First-principles data

crystal  space group  system  theory  result
Cs2Zn3N2Te  P6/mmm, #191  -  LDA  unit-cell parameter a 6.250 Å; c lattice constant 6.564 Å; crystal density 4.618 g/cm³; mean nearest-neighbour distance 2.399 Å
MnNiAs2O6  C2/c, #15  -  PBE+U  unit-cell parameter a 9.659 Å; unit cell dimension b 5.642 Å; c lattice constant 9.358 Å; lattice angle β of the conventional cell 107.2 deg
TiPdNi2Si4  Pm  -3% biaxial strain in the (001) plane, other dimensions held  revPBE  electronic DOS in a window of about ±0.2 eV centered on the Fermi energy 0.570 states/eV per atom; strain-induced change in total energy 24.52 meV/atom; mean biaxial stress (tension positive) -10.11 GPa
Zr5SiN8  I-4, #82  -  PBE  conduction-band effective mass 1.88 m0
La3Pt3Bi4  I-43d  -  revTPSS  electronic DOS in a window of about ±0.4 eV centered on the Fermi energy 0.787 states/eV per atom
IrCo2  P3m1, #156  P = 1.5 GPa  PBE  electronic DOS in a window of about ±0.4 eV centered on the Fermi energy 1.154 states/eV per atom; maximum local spin moment 1.711 μB
BaSnZr2O6  Pmm2, #25  -  r²SCAN  largest O–ligand distance in the first coordination shell 2.375 Å
ordered MoSe0.5Te1.5  P3m1, #156  -  rev-vdW-DF2  unit-cell parameter a 3.476 Å; c lattice constant 13.79 Å; crystal density 7.522 g/cm³; mean nearest-neighbour distance 2.672 Å; shortest center-to-vertex distance in the Te coordination polyhedron 2.720 Å; largest Te–ligand distance in the first coordination shell 2.731 Å